DFT results

RhSbSe4, P substituting for Se (next to 1 Rh and 2 Sb) in a sheet, 1 in 24; SevenNet-0+D3(BJ) (machine-learned potential); substitution energy 0.66 eV
Hg5Se3Te2 (Imm2), (010) surface, 11.1 Å film; r2SCAN; mean distance to the nearest neighbour 2.676 Å; distance between the film's outermost nuclei 9.331 Å; shortest distance between two atoms 2.616 Å